DFT results

Formula  System  Method  Remark  Result
amorphous-phase InGaZnO4  O atom (bonded to 2 In and 1 Ga; 2.50 Å from the defect) at interstitial H (charge -1; as H on metal; nearest metals In at 1.9 Å, In at 2.2 Å, Ga at 2.6 Å, Ga at 2.6 Å and Zn at 2.8 Å)  HSE06 on r2SCAN geometries  such values missed their lab check; a learned potential made the glass; usually not the lowest form at this charge  oxygen-17 quadrupolar coupling C_Q 4.78 MHz
gaseous TaBr5⁺  doublet, rearranged, cation of: tantalum pentabromide  ωB97X-D3(BJ)  -  zero-point energy correction 0.124 eV; highest vibrational frequency in the harmonic approximation 333 cm-1
interstitial F atom at the coincidence interface formed by the Al3Sc(111) and Ru(0001) surfaces  energetically preferred interstitial position, 0.87 nm² per solute atom, surface-cell ratio 3:13, rotation angle 16.1°, 2.7% and 2.7% strain applied to Ru  r²SCAN  not checked against measurements; an idealized interface, with no sites tried inside the Ru  ΔE_seg (bulk interstitial reference in Al3Sc, negative = segregation favored) -0.88 eV
C solute at the Σ3 (111)[1-10] STGB in fcc Cu  0.66 nm² per solute atom  r²SCAN  only its sign was checked against measurements  change in ideal work of separation per segregant atom, Rice-Wang thermodynamic model, segregant at its most favourable site on either fracture surface (negative if embrittling) -0.26 eV; ΔW_sep (solute at its lowest-energy fracture-surface site) -0.06 J/m2
amorphous HfO2 surface bearing 6.7 OH groups per nm²  reaction pyrrole → NC4H4* + H* (by N-H scission), lateral cell area 1.19 nm², under 10 Pa of gas  transition-state theory on HSE06-D3(BJ)//r2SCAN+rVV10  r2SCAN+rVV10 missed its lab check on sticking probabilities; a higher saddle may lie on the way; an approximate top, which may be no true saddle; one patch of a glass that a learned potential made; with estimated vibrations  log10 of the rate constant from the adsorbed state in s⁻¹ at 250 °C 6.5
zinc blende Ga0.75Sc0.25N with Al on 16.7% of the cation sites  stress-free, one quasi-random Ga28Sc12Al8N48 cell  GGA-PBEsol  not checked against measurements  energy difference from the wurtzite phase, E − E_wurtzite 49.9 meV per formula unit
fluorite AuAl2(110) under a thin melt-quenched TiN layer  layer with 44 atoms nm⁻², mean of 2 structures, cell cross-section 153 Å²  r2SCAN + Boltzmann transport  this method missed its lab check on pure metals; a learned potential made the layer; the bare face reconstructs in this cell; so thin a layer can crystallize, which makes the result depend on the cell  non-specularity 1 − p of electron scattering (0 if specular) 0.923; excess resistivity × film thickness per surface, thick-film limit, mean over current directions 16.40 μΩ cm nm; excess resistivity × film thickness per surface, thick-film limit, for current flow along [1-10] 16.71 μΩ cm nm; excess resistivity × film thickness per surface, thick-film limit, for current flow along [001] 16.10 μΩ cm nm
vitreous Hf2Si2O5N2  reaction Hf-N + H2O → Hf-OH + H-N of one molecule with one Hf-N bond, at one 2.08 Å bond picked for a low transition state and for a low product, with the attacked Hf bonded to 3 N and 2 O, and the leaving N to 1 Si and 2 Hf at angles of 97° and 117° to the bond  r2SCAN on r2SCAN+rVV10 geometries  barely checked against measurements; a learned potential made the glass; other bonds change too; probably about 0.2 eV too low, to judge by coupled cluster on molecules; the search is unsure in glasses with a metal; the attacked bond doesn't fully break  transition-state energy relative to the gas-phase molecule and pristine glass -0.44 eV